Q: What does SevenNet-0 (machine-learned potential) give for MgLaScCd (F-43m, No. 216)?
A: The longitudinal speed of sound in a polycrystal is 3.631 km/s, the transverse speed of sound in a polycrystal is 1.591 km/s and the elastic Debye temperature is 179.2 K.

Q: What does PBEsol give for InGa3S4Te2 (P1)?
A: The longitudinal speed of sound in a polycrystal is 3.301 km/s, the transverse speed of sound in a polycrystal is 1.912 km/s and the elastic Debye temperature is 212.9 K.

Task: estimate the SevenNet-0 (machine-learned potential) result for CuTeF6 (Fm-3m, No. 225).
Answer: longitudinal speed of sound in a polycrystal 5.220 km/s, transverse speed of sound in a polycrystal 2.379 km/s and elastic Debye temperature 308.9 K

Q: What does MACE-MPA-0 (machine-learned potential) give for HfPdCu4 (F-43m, No. 216)?
A: The longitudinal speed of sound in a polycrystal is 4.741 km/s, the transverse speed of sound in a polycrystal is 2.462 km/s and the elastic Debye temperature is 343.1 K.

Task: estimate the PET-MAD-S 1.6 (machine-learned potential) result for MgYPt2 (Fm-3m, No. 225).
Answer: longitudinal speed of sound in a polycrystal 3.272 km/s, transverse speed of sound in a polycrystal 1.150 km/s and elastic Debye temperature 146.3 K

Task: estimate the PET-OMat-S (machine-learned potential) result for CaYCuSi (F-43m, No. 216).
Answer: longitudinal speed of sound in a polycrystal 4.968 km/s, transverse speed of sound in a polycrystal 2.852 km/s and elastic Debye temperature 338.1 K

Q: What does PET-OMat-S (machine-learned potential) give for Nb6PtGa (Pm-3, No. 200)?
A: The longitudinal speed of sound in a polycrystal is 5.026 km/s, the transverse speed of sound in a polycrystal is 2.487 km/s and the elastic Debye temperature is 319.7 K.

Task: estimate the PET-OMAD-S (machine-learned potential) result for Nb3Pd (Pm-3n, No. 223).
Answer: longitudinal speed of sound in a polycrystal 5.322 km/s, transverse speed of sound in a polycrystal 2.685 km/s and elastic Debye temperature 349.2 K

Task: estimate the PBEsol result for NbTa2Mo3 (Amm2, No. 38).
Answer: longitudinal speed of sound in a polycrystal 5.304 km/s, transverse speed of sound in a polycrystal 2.615 km/s and elastic Debye temperature 344.4 K

Task: estimate the SevenNet-l3i5 (machine-learned potential) result for InAl4Sb2P3 (Cm).
Answer: longitudinal speed of sound in a polycrystal 5.258 km/s, transverse speed of sound in a polycrystal 2.869 km/s and elastic Debye temperature 324.1 K

Task: estimate the PBEsol result for La2Au3Cu (Pmm2, No. 25).
Answer: longitudinal speed of sound in a polycrystal 3.136 km/s, transverse speed of sound in a polycrystal 1.290 km/s and elastic Debye temperature 153.7 K

Q: What does SevenNet-l3i5 (machine-learned potential) give for Ca3MgO (Pm-3m, No. 221)?
A: The longitudinal speed of sound in a polycrystal is 5.254 km/s, the transverse speed of sound in a polycrystal is 3.104 km/s and the elastic Debye temperature is 348.1 K.

Q: What does PBEsol give for MnW5Si2 (P-4m2, No. 115)?
A: The longitudinal speed of sound in a polycrystal is 5.615 km/s, the transverse speed of sound in a polycrystal is 3.045 km/s and the elastic Debye temperature is 418.7 K.

Q: What does PBEsol give for Sr2Cu2Al (Immm, No. 71)?
A: The longitudinal speed of sound in a polycrystal is 3.619 km/s, the transverse speed of sound in a polycrystal is 2.014 km/s and the elastic Debye temperature is 231.8 K.

Q: What does MACE-MPA-0 (machine-learned potential) give for YbNi4Zn (F-43m, No. 216)?
A: The longitudinal speed of sound in a polycrystal is 4.511 km/s, the transverse speed of sound in a polycrystal is 2.427 km/s and the elastic Debye temperature is 340.5 K.

Task: estimate the PBEsol result for Ta2NbCN2 (Cm, No. 8).
Answer: longitudinal speed of sound in a polycrystal 7.016 km/s, transverse speed of sound in a polycrystal 4.134 km/s and elastic Debye temperature 616.5 K

Q: What does r2SCAN give for V6Mo3Mn2Cr (Cmmm)?
A: The longitudinal speed of sound in a polycrystal is 6.563 km/s, the transverse speed of sound in a polycrystal is 3.122 km/s and the elastic Debye temperature is 443.5 K.

Q: What does PBEsol give for Ba3SrZnCd (Amm2)?
A: The longitudinal speed of sound in a polycrystal is 2.623 km/s, the transverse speed of sound in a polycrystal is 1.564 km/s and the elastic Debye temperature is 149.9 K.

Q: What does PBEsol give for CsRb2AuC4N4 (Cc, No. 9) (remark: doubtful: the cell isn't fully relaxed)?
A: The longitudinal speed of sound in a polycrystal is 2.428 km/s, the transverse speed of sound in a polycrystal is 1.147 km/s and the elastic Debye temperature is 135.3 K.

Task: estimate the PBEsol result for Zr3Rh6Fe2Co (C2/m) (remark: not the ground state).
Answer: longitudinal speed of sound in a polycrystal 5.404 km/s, transverse speed of sound in a polycrystal 2.929 km/s and elastic Debye temperature 399.7 K

Q: What does PET-OMAD-S (machine-learned potential) give for CsCl-type ScIr?
A: The longitudinal speed of sound in a polycrystal is 4.531 km/s, the transverse speed of sound in a polycrystal is 2.296 km/s and the elastic Debye temperature is 302.8 K.

Q: What does r2SCAN give for antifluorite Mg2Ge (Fm-3m, No. 225)?
A: The longitudinal speed of sound in a polycrystal is 6.276 km/s, the transverse speed of sound in a polycrystal is 3.997 km/s and the elastic Debye temperature is 471.3 K.
As measured, it has a Debye temperature of 363 K (300 K).

Q: What does MACE-MPA-0 (machine-learned potential) give for TiMo2Pt (F-43m, No. 216)?
A: The longitudinal speed of sound in a polycrystal is 4.952 km/s, the transverse speed of sound in a polycrystal is 1.793 km/s and the elastic Debye temperature is 242.6 K.

Task: estimate the PBEsol result for HfV2Rh9 (P-3m1, No. 164).
Answer: longitudinal speed of sound in a polycrystal 6.281 km/s, transverse speed of sound in a polycrystal 3.576 km/s and elastic Debye temperature 493.9 K